DFT results

compound	system	functional	remark	result
amorphous In-Ga mixed oxide with a molar In-to-Ga ratio of 1:1	pristine	LAK on r2SCAN geometries	such values missed their lab check, which had only other elements; a learned potential made the glass	mean size of the quadrupole coupling C_Q of ¹¹⁵In (mean over 8 quenched samples) 213 MHz; mean size of the quadrupole coupling C_Q of ¹¹⁵In (lowest of 8 quenched samples) 192 MHz; mean size of the quadrupole coupling C_Q of ¹¹⁵In (highest of 8 quenched samples) 226 MHz; scatter (1σ) of the mean size of the quadrupole coupling C_Q of ¹¹⁵In (over 8 quenched samples) 10 MHz
In<sub>2</sub>O<sub>3</sub> (amorphous)	72 In atoms, melt-quench model no. 6, without defects	HSE06 on r2SCAN geometries	such values missed their lab check, which had only other elements; a learned potential made the glass	mean size of the quadrupole coupling C_Q of ¹¹⁵In (over all) 201 MHz; mean size of the quadrupole coupling C_Q of ¹¹⁵In (over the 3 bonded to 4 O) 243 MHz; mean size of the quadrupole coupling C_Q of ¹¹⁵In (over the 25 bonded to 5 O) 217 MHz; mean size of the quadrupole coupling C_Q of ¹¹⁵In (over the 43 bonded to 6 O) 190 MHz
amorphous In-Zn mixed oxide with a molar In-to-Zn ratio of 1:3	18 In atoms, melt-quench model no. 5, without defects	r²SCAN	such values missed their lab check, which had only other elements; a learned potential made the glass	mean size of the quadrupole coupling C_Q of ¹¹⁵In (over all) 199 MHz; mean size of the quadrupole coupling C_Q of ¹¹⁵In (over the 7 bonded to 5 O) 201 MHz; mean size of the quadrupole coupling C_Q of ¹¹⁵In (over the 9 bonded to 6 O) 187 MHz